Computed values

When K4BaSi3O9 (Ama2) is calculated with r2SCAN, the elastic modulus c11 is 120 GPa, the elastic modulus c12 is 41.7 GPa, the elastic modulus c13 is 35.5 GPa, the elastic modulus c22 is 106 GPa, the elastic modulus c23 is 33.7 GPa and the elastic modulus c33 is 97.7 GPa.
When holes in CdZnTe2 (Cm) is calculated with HSE06 with spin–orbit coupling, the 600 K Seebeck coefficient when doped to 1e+18 carriers per cubic centimeter is 550 uV/K, the 600 K Seebeck coefficient when doped to 1e+19 carriers per cubic centimeter is 354 uV/K, the 600 K Seebeck coefficient when doped to 1e+20 carriers per cubic centimeter is 175 uV/K and the 600 K Seebeck coefficient when doped to 1e+21 carriers per cubic centimeter is 56 uV/K.